CdSnZn$_{2}$Te$_{4}$(100) surface (I$\bar{4}$), t$_{film}$ = 9.8 Å by DFT-LDA → electron affinity 4.5 eV
chalcopyrite GaAlAs$_{2}$(110) surface (I$\bar{4}$2d), t$_{film}$ = 10.0 Å by HISS+SOC → electron affinity 4.2 eV
Ca$_{3}$STe$_{2}$(10$\bar{1}$0) surface (P6$_{3}$/mmc), t$_{film}$ = 7.3 Å by optPBE-vdW (remark: doubtful: the cells may differ in a second way, such as a distortion that only some of them made, so their differences needn't come from the stated change) → electron affinity 3.6 eV
NaAcTe$_{2}$(11$\bar{2}$0) surface (R$\bar{3}$m), t$_{film}$ = 4.7 Å by DFT (PBEsol) → electron affinity 2.6 eV
GdBiO$_{4}$(001) surface (P2$_{1}$/c), t$_{film}$ = 7.7 Å by HSE06 hybrid DFT → electron affinity 5.1 eV
LuSeO$_{3}$F(010) surface (P2$_{1}$/m), t$_{film}$ = 3.4 Å by HSE06 hybrid DFT → electron affinity 2.2 eV
MgCd2Hg2Te5 (Imm2), (010) surface, 6.9 Å film by DFT (PBEsol) → electron affinity 4.0 eV
InGa$_{2}$As$_{2}$Sb(100) surface (Imm2), t$_{film}$ = 6.3 Å by r2SCAN meta-GGA → electron affinity 4.5 eV
CaAl$_{2}$Te$_{4}$(100) surface (I422), t$_{film}$ = 4.0 Å by r2SCAN meta-GGA → electron affinity 3.3 eV
HgGa$_{4}$Sb$_{4}$Te(11$\bar{2}$0) surface (R3m), t$_{film}$ = 8.7 Å by optPBE-vdW → electron affinity 4.3 eV
K$_{3}$Sb$_{2}$(110) surface (C2/c), t$_{film}$ = 6.4 Å by DFT (PBEsol) → electron affinity 1.6 eV
CsNaSb(100) surface (I4/mmm), t$_{film}$ = 5.5 Å by HSE06 hybrid DFT (remark: doubtful: this k-mesh is coarse for a metal) → electron affinity 1.4 eV